First-principles data

Compound	Space group	Case	Functional	Remark	Result
dimerized Si(100) slab (2×1 reconstruction, one terminal H per dimer atom)	-	band of the bend of CH bonded to two C and Hf (the 5th highest in wavenumber of 6 such; 6 modes per cell) at the reacting site after the step Si-H* + Hf(MeCp)2Me(OMe) → Si-Hf(MeCp)2(OMe)* + CH4, cell area 1.2 nm²	r²SCAN+rVV10	not checked against measurements; the product may have lower forms	infrared intensity I<sub>⊥</sub> (per cell, field perpendicular to the surface plane) 6.4 km/mol
gallium zinc oxide (amorphous, 2 Ga per 1 Zn)	-	O atom (bonded to 2 Ga and 1 Zn; 2.95 Å from the defect) at interstitial H (charge -1; as H on metal; nearest metals Ga at 1.5 Å, Ga at 2.6 Å, Ga at 2.8 Å, Ga at 3.1 Å and Zn at 3.1 Å)	LAK on r²SCAN geometries	such values missed their lab check; a learned potential made the glass; usually not the lowest form at this charge; includes a lasting rearrangement of the glass	C_Q (e²qQ/h) of ¹⁷O 5.20 MHz
formation of HCOO* and H* from HCOOH* on the Ru(10-15) slab with EtCp preadsorbed at a surface density of 1.8 nm⁻²	-	surface cell area 1.69 nm²	harmonic transition-state theory on optB88-vdW//rev-vdW-DF2	the same calculation in rev-vdW-DF2 missed its lab check on clean surfaces' barriers; any barrier to entering the layer is left out	log10 of the probability of reaction per impinging gas molecule at 300 °C, provided the layer does not block it 0.0
layered hexagonal phase of GaN containing beryllium at 16.7% and germanium at 16.7% of the cation sites, constrained to stay flat	-	zero pressure, one Ga<sub>32</sub>Be<sub>8</sub>Ge<sub>8</sub>N<sub>48</sub> SQS	DFT (LDA)	not checked against measurements	cell parameter a 3.187 angstrom; c-axis length 4.735 angstrom
monoclinic HfO2	P21/c	Zr on Hf's site next to a vacancy of O, charge -1, spin 1/2, on the O site with 4 Hf at a mean 2.20 Å, about C1 symmetry, nucleus: Zr with 6 O at 2.12 to 2.28 Å, part of the defect and with the most spin	r²SCAN on HSE06 geometries	not checked against measurements	quadrupolar coupling constant of ⁹¹Zr -25.0 MHz
orthorhombic Sb2Se3	Pnma	Si on Se's site, on the 4c site with 3 Sb neighbours at a mean 2.87 Å	r²SCAN+rVV10	-	Bader charge on Si for defect charge state q = +4 1.47 e; Bader charge on Si for defect charge state q = +2 0.82 e; Bader charge on Si for defect charge state q = 0 0.27 e; Bader charge on Si for defect charge state q = -2 -0.21 e
gallium zinc oxide (amorphous, 1 Ga per 2 Zn)	-	O atom (bonded to 5 Zn; to 4 Zn without the defect; 3.20 Å from the defect) at interstitial H (charge +1; as a hydroxyl; nearest metals Zn at 2.4 Å, Zn at 2.5 Å, Ga at 2.6 Å, Zn at 2.7 Å and Ga at 3.4 Å)	DFT-r2SCAN	not checked against measurements; a learned potential made the glass; includes a lasting rearrangement of the glass; without the cell's charged background, about 0.2 eV higher per unit of positive charge; with the core hole its sign may differ	O 1s binding energy shift without final-state effects, relative to the O average in the defect-free film 0.56 eV; O 1s binding energy shift in the initial-state approximation, relative to the same atom without the defect 0.32 eV
NaCl-type GaN with 4.17% Sr and 4.17% Hf substitution on the cation sublattice	-	zero pressure, one Ga<sub>44</sub>Sr<sub>2</sub>Hf<sub>2</sub>N<sub>48</sub> SQS	DFT (LDA)	not checked against measurements	cell parameter a 4.252 angstrom
the reaction CH3N(CH3)CH2CHNCH2* → CH3N(CH3)CH2CHNCH* + H* on Al-terminated NiAl(100)	-	-	harmonic transition-state theory on optB88-vdW//rev-vdW-DF2	the same calculation in rev-vdW-DF2 missed its lab check on barriers	log10(k<sub>f</sub>/s⁻¹) at 200 °C 9.6; log10(k<sub>f</sub>/s⁻¹) at 300 °C 10.2; log10(k<sub>f</sub>/s⁻¹) at 400 °C 10.6; log10(k<sub>rev</sub>/s⁻¹) at 300 °C, per site at unit coverages 7.7
Si<sub>30</sub>B<sub>8</sub>O<sub>72</sub> glass (a borosilicate with cation ratio B:Si = 4:15)	-	one CO2 molecule, solute at rest in its lowest-energy site in one amorphous cell, centred 2.8 Å from the nearest atom of the solute-free host, minimum solute–host separation r(C–O) = 2.84 Å	r²SCAN+rVV10	the glass is a bond-switching model	molecular Bader charge -0.03 e; r<sub>max</sub> (longest bond in the molecule) 1.172 angstrom; Δr<sub>max</sub> of the host atoms 0.09 angstrom; ΔE<sub>strain</sub> of the amorphous host 0.02 eV
O4 Si1 Zr1	I4<sub>1</sub>/amd, tetragonal	interstitial B (B<sub>i</sub>)	r²SCAN with HSE06 band edges	a lower state may be missing	highest thermodynamically stable charge state 3 e; lowest stable charge state -3 e
cubic CdTe	-	Ru replacing Cd (Ru<sub>Cd</sub>), μ<sub>tot</sub>(q = +1) = 1 μB, μ<sub>tot</sub>(q = 0) = 2 μB, q = 0 in a metastable atomic configuration	DFT-r2SCAN	the carrier changes its orbital on the way; such barriers missed their lab check, and real ones can be far lower	Marcus-theory energy barrier to electron capture, initial charge +1 0.20 eV; nonradiative hole capture barrier in the Marcus approximation, charge state 0 before capture 0.09 eV
Ta replacing Hf together with N replacing O, at the 180° domain wall on (100) in polar orthorhombic HfO<sub>2</sub> (Pca2₁)	-	tetragonal distortion reversed and polar layers not offset, charge 0, defect at fractional (0, 0, 0) and (0.25, -0.25, 0.25) of the non-polar parent cell, 3-coordinate O site, one defect per 51 Å² of wall, wall migrating with O moving across the cation plane	LDA on r²SCAN+rVV10 geometries	not checked against measurements	activation energy for motion of an equal area of pristine domain wall 0.124 eV
Ge(100)-(2×1), with one Cl on each dimer atom, after replacing 4.7 Cl per nm² by F	-	removal of one surface atom as GeF(g), 1.28 nm² cell	r²SCAN+rVV10	not checked against measurements; an upper bound	E<sub>removal</sub> (easiest site found, any ligands from the surface) 4.36 eV
Ti	P6<sub>3</sub>/mmc, hexagonal	Li diffusing interstitially	PBEsol on r²SCAN geometries	the same calculation in r2SCAN missed its lab check; a lower path may be missing	maximum saddle-point energy along the path, referenced to the guest atom on a substitutional site 2.02 eV
W(110)-(2×1) with 0.5 ML of O in threefold hollow sites	-	C atom (in C2H6N; bonded to 3 H and N; one of 2 alike) of the adsorbed product of the step Hf(NMe2)4 → Hf(NMe2)3* + NMe2*, coverage = 0.88/nm2	r²SCAN ΔSCF on r²SCAN+rVV10 geometries	its lab check passed, but had no case like this; the product may have lower forms	C 1s binding energy (referenced to the Fermi level, calibrated to one measured line) 285.24 eV
interstitial H near the interface of HfO2 on GaAs(110)	-	5.4 Å into the amorphous HfO2 from interface 1, the upper (110) face of GaAs against HfO2, bonded to 1 O at charge +1, bonded to 2 Hf at charge -1	DFT-HSE06	one site in one model; one charge is only metastable; the H stays a proton, with its electrons on the stack's own atoms; this method missed its lab check; includes rebonding	vertical transition level relative to the valence band maximum of GaAs, q = 0 → +1 0.36 eV; energy gained by relaxing the defect in charge state +1 from the geometry of charge state 0 1.24 eV; total mass-weighted displacement, +1/0 15.7 amu^½ Å
rocksalt MgO	-	N-H pair (N<sub>O</sub>–H<sub>i</sub>), charge -1, spin 1/2, about Cs symmetry, nucleus: H with 4 Mg at 1.85 to 1.88 Å and 4 O at 1.91 to 1.98 Å, part of the defect and with the most spin	DFT-HSE06	this charge is never the stable one	¹H Fermi contact coupling 1207 MHz; ¹H anisotropic hyperfine constant b (A∥ = a + 2b) 1.68 MHz; atomic spin population (Voronoi partitioning) 0.508 electrons; atomic s spin population ρ<sub>s</sub> (PAW sphere) 0.309 electrons; N<sub>p</sub>↑ − N<sub>p</sub>↓ in the atom's PAW sphere 0.001 electrons
CH<sub>2</sub>CHCH<sub>2</sub>(ad) → CH<sub>2</sub>CHCH(ad) + H(ad) on Al/Rh-terminated RhAl(110) precovered with AlCl at 5.9 × 10¹⁴ cm⁻²	-	surface cell area 1.01 nm²	rev-vdW-DF2	this method missed its lab check on clean surfaces' barriers; a lower path, on which other bonds change too, may exist; only an estimate, as no saddle converged	ΔΔE_TS (covered − clean, each vs. gas phase) 1.71 eV
aluminum arsenide (AlAs)	F-43m, cubic	(100) equi-biaxial tensile straining with free Poisson relaxation perpendicular to the plane	DFT-r2SCAN	-	min. phonon freq. (20% biaxial strain, small-supercell q-points, excl. Γ acoustic modes, imaginary if < 0) 2.28 THz
rutile GeO<sub>2</sub>	P4<sub>2</sub>/mnm, tetragonal	N replacing O (N<sub>O</sub>), overall spin moment 0 μB when the defect charge is +3, 1 μB when it is +2	DFT-r2SCAN	it has rearranged away from the named sites; one charge is never the lowest (negative U); the same atoms are lower as another defect; one charge would lose its carrier to a band; this method missed its lab check	transition level ε(3+/2+) measured from the VBM -0.62 eV; transition level ε(3+/2+) measured down from the CBM 3.12 eV
indium zinc oxide (amorphous, 2 In per 1 Zn)	-	O atom (bonded to 2 In and 2 Zn; 3.57 Å from the defect) at interstitial H (charge +1; as a hydroxyl; nearest metals In at 2.5 Å, In at 2.6 Å, Zn at 2.7 Å, In at 2.8 Å and Zn at 2.9 Å)	DFT-r2SCAN	such values missed their lab check; a learned potential made the glass	C_Q (e²qQ/h) of ¹⁷O -1.53 MHz; η<sub>Q</sub> 0.73
unsupported (111) nanosheet comprising 6 cationic layers of orthorhombic Pca21-HfO<sub>2</sub>	-	P along c, 1 × (+OH⁻ positive face, +H⁺ negative face), 2 La-for-Hf substitution and 1 V_O per 45 Å² surface cell, dopants in the first cation layer at the P-head face	LDA on r²SCAN+rVV10 geometries	the same calculation in r2SCAN+rVV10 missed its lab check	segregation energy relative to the film center (negative if favorable) -1.487 eV per La
tungsten carbide (WC)	P-6m2, hexagonal	isolated [10-10] wire in vacuum, 1.49 nm in diameter,, longitudinal transport at 300 K, one 84-atom W<sub>42</sub>C<sub>42</sub> unit per period	RPBE on rescaled r²SCAN geometries	not checked against measurements; functionals differ widely on its moments; the k-mesh may miscount a channel	ballistic conductance 4.25 G₀; ballistic conductance normalised to cross-sectional area 0.187 ×10¹⁵ S/m²; bulk-normalized ballistic conductance per area 0.680; conductivity ratio σ/σ<sub>bulk</sub> assuming equal, constant relaxation times 0.192; relative contribution of the majority spin channel to the total ballistic conductance 49 %